Simulation summary

| compound | system | theory | remark | result |
|---|---|---|---|---|
| amorphous In-Ga-Zn oxide (In:Ga:Zn = 2:3:1) | Ga atom (bonded to 4 O; 3.40 Å from the defect) at interstitial H (charge +1; as a hydroxyl; nearest metals In at 2.7 Å, In at 2.8 Å, In at 2.9 Å, In at 2.9 Å and In at 3.0 Å) | LAK on r2SCAN geometries | such values missed their lab check; a learned potential made the glass | ⁷¹Ga quadrupole coupling constant (C_Q) -16.4 MHz |
| a-InGaZnO4 | Ga atom (bonded to 4 O; 3.99 Å from the defect) (the lower in coupling of 2 such) at an O vacancy (charge 0; the missing O was bonded to 1 In, 1 Ga and 2 Zn; nearest metals Ga at 1.8 Å, In at 2.3 Å, Zn at 2.5 Å, Zn at 2.5 Å and Zn at 3.2 Å) | LAK on r2SCAN geometries | such values missed their lab check; a learned potential made the glass | ⁷¹Ga quadrupole coupling constant (C_Q) 7.9 MHz |
| amorphous ternary oxide containing gallium and zinc in a mole ratio of 1 to 5 | Ga atom (bonded to 5 O; 3.84 Å from the defect) at interstitial H (charge -1; as a hydroxyl; nearest metals Zn at 2.2 Å, Ga at 2.3 Å, Zn at 2.5 Å, Zn at 2.6 Å and Zn at 2.7 Å) | HSE06 on r2SCAN geometries | such values missed their lab check; a learned potential made the glass; metals trap two of the electrons, and in HSE06 such forms are almost never as stable as charge +1; includes a lasting rearrangement of the glass | ⁷¹Ga quadrupole coupling constant (C_Q) 5.6 MHz |
| amorphous ternary oxide containing indium and gallium in a mole ratio of 1 to 5 | Ga atom (neighbours O at 1.83, 1.84, 1.88 and 1.91 Å; nearest metal Ga at 2.83 Å; 2.77 Å from the defect) at interstitial H (charge +1; as a hydroxyl; nearest metals Ga at 2.4 Å, Ga at 2.5 Å, In at 2.5 Å, Ga at 2.8 Å and Ga at 2.9 Å) | r²SCAN | such values missed their lab check; a learned potential made the glass; the sign means little, as η is near 1 | ⁷¹Ga quadrupole coupling constant (C_Q) 21.2 MHz; quadrupolar asymmetry parameter ηQ 0.92 |
| amorphous 3:1:2 indium-gallium-zinc oxide | Ga atom (bonded to 4 O; 2.82 Å from the defect) at interstitial H (charge -1; as a hydroxyl; nearest metals Zn at 2.3 Å, Ga at 2.4 Å, Zn at 2.7 Å, In at 2.8 Å and Ga at 2.8 Å) | HSE06 on r2SCAN geometries | such values missed their lab check; a learned potential made the glass; it may ionize in a larger cell; metals trap two of the electrons, and in HSE06 such forms are almost never as stable as charge +1; includes a lasting rearrangement of the glass; the sign means little, as η is near 1 | ⁷¹Ga quadrupole coupling constant (C_Q) -11.2 MHz |
| amorphous 2:1:1 indium-gallium-zinc oxide | Ga atom (bonded to 4 O; 2.52 Å from the defect) at an O vacancy holding one H (charge +1; as H on metal; the missing O was bonded to 2 In, 1 Ga and 1 Zn; nearest metals In at 2.1 Å, Zn at 2.2 Å, In at 2.2 Å, Ga at 2.5 Å and Zn at 3.0 Å) | r²SCAN | such values missed their lab check; a learned potential made the glass | ⁷¹Ga quadrupole coupling constant (C_Q) 19.3 MHz; quadrupolar asymmetry parameter ηQ 0.51 |
| amorphous In-Ga-Zn oxide (In:Ga:Zn = 4:2:3) | Ga atom (bonded to 4 O and 1 H; to 4 O without the defect; 1.87 Å from the defect) at an O vacancy holding two H (charge 0; as two H on metals; the missing O was bonded to 3 In and 1 Zn; nearest metals Zn at 2.1 Å, In at 2.2 Å, In at 2.3 Å, In at 2.5 Å and Zn at 3.1 Å) | HSE06 on r2SCAN geometries | such values missed their lab check; a learned potential made the glass | ⁷¹Ga quadrupole coupling constant (C_Q) -7.5 MHz |
| amorphous 1:4:1 indium-gallium-zinc oxide | Ga atom (bonded to 5 O; to 4 O without the defect; 3.84 Å from the defect) at an O vacancy (charge +2; the missing O was bonded to 3 Ga; nearest metals Ga at 1.8 Å, Ga at 2.1 Å, Ga at 2.3 Å, In at 2.8 Å and Ga at 3.3 Å) | HSE06 on r2SCAN geometries | such values missed their lab check; a learned potential made the glass; includes a lasting rearrangement of the glass | ⁷¹Ga quadrupole coupling constant (C_Q) 20.0 MHz |
| amorphous ternary oxide containing indium and gallium in a mole ratio of 1 to 2 | Ga atom (bonded to 5 O; 3.48 Å from the defect) at an O vacancy holding one H (charge +1; as H on metal; the missing O was bonded to 1 In and 2 Ga; nearest metals Ga at 1.9 Å, Ga at 2.0 Å, In at 2.3 Å, In at 3.3 Å and Ga at 3.5 Å) | r²SCAN | such values missed their lab check; a learned potential made the glass; the sign means little, as η is near 1 | ⁷¹Ga quadrupole coupling constant (C_Q) 8.9 MHz; quadrupolar asymmetry parameter ηQ 0.99 |
| amorphous 2:2:1 indium-gallium-zinc oxide | Ga atom (bonded to 4 O at 1.78 to 1.90 Å), sample 7, generated by quenching, no defect introduced | r²SCAN | such values missed their lab check; a learned potential made the glass | ⁷¹Ga quadrupole coupling constant (C_Q) -19.9 MHz; quadrupolar asymmetry parameter ηQ 0.09 |
| amorphous 2:1:2 indium-gallium-zinc oxide | Ga atom (bonded to 5 O; 2.29 Å from the defect) at interstitial H (charge +1; as a hydroxyl; nearest metals Ga at 2.3 Å, Zn at 2.4 Å, Ga at 2.5 Å, Ga at 2.9 Å and In at 3.3 Å) | HSE06 on r2SCAN geometries | such values missed their lab check; a learned potential made the glass; includes a lasting rearrangement of the glass | ⁷¹Ga quadrupole coupling constant (C_Q) -10.5 MHz |
| amorphous In-Ga-Zn oxide (In:Ga:Zn = 1:1:2) | Ga atom (bonded to 4 O; 3.76 Å from the defect) at an O vacancy (charge 0; the missing O was bonded to 1 In, 1 Ga and 2 Zn; nearest metals In at 1.5 Å, Zn at 2.2 Å, Zn at 2.3 Å, Ga at 2.7 Å and Zn at 3.5 Å) | r²SCAN | such values missed their lab check; a learned potential made the glass | ⁷¹Ga quadrupole coupling constant (C_Q) -7.5 MHz; quadrupolar asymmetry parameter ηQ 0.80 |
| a-Ga2O3 | Ga atom (bonded to 4 O; 2.36 Å from the defect) at interstitial H (charge -1; as a hydroxyl; nearest metals Ga at 2.4 Å, Ga at 2.4 Å, Ga at 2.8 Å, Ga at 3.0 Å and Ga at 3.3 Å) | r²SCAN | such values missed their lab check; a learned potential made the glass; metals trap two of the electrons, and in HSE06 such forms are almost never as stable as charge +1; includes a lasting rearrangement of the glass | ⁷¹Ga quadrupole coupling constant (C_Q) -14.8 MHz; quadrupolar asymmetry parameter ηQ 0.66 |
| amorphous In-Ga oxide (In:Ga = 2:1) | Ga atom (bonded to 4 O at 1.84 to 1.95 Å), defect-free, quenched sample 2 | r²SCAN | such values missed their lab check; a learned potential made the glass | ⁷¹Ga quadrupole coupling constant (C_Q) 26.7 MHz; quadrupolar asymmetry parameter ηQ 0.26 |
| amorphous 1:2:1 indium-gallium-zinc oxide | Ga atom (neighbours O at 1.85, 1.86 and 1.93 Å; H at 1.54 Å; nearest metal Ga at 2.86 Å; 1.54 Å from the defect) at interstitial H (charge -1; as H on metal; nearest metals Ga at 1.5 Å, Ga at 2.7 Å, In at 2.8 Å, Ga at 3.0 Å and Ga at 3.0 Å) | LAK on r2SCAN geometries | such values missed their lab check; a learned potential made the glass; usually not the lowest form at this charge; includes a lasting rearrangement of the glass | ⁷¹Ga quadrupole coupling constant (C_Q) 24.1 MHz; quadrupolar asymmetry parameter ηQ 0.73 |
| amorphous In-Ga-Zn oxide (In:Ga:Zn = 1:3:2) | Ga atom (bonded to 5 O at 1.83 to 2.14 Å), defect-free, quenched sample 7 | r2SCAN with semicore states | such values missed their lab check; a learned potential made the glass | ⁷¹Ga quadrupole coupling constant (C_Q) 22.7 MHz |
| amorphous 4:1:1 indium-gallium-zinc oxide | Ga atom (bonded to 5 O at 1.86 to 2.20 Å), sample 1, generated by quenching, no defect introduced | r2SCAN with semicore states | such values missed their lab check; a learned potential made the glass | ⁷¹Ga quadrupole coupling constant (C_Q) 24.6 MHz |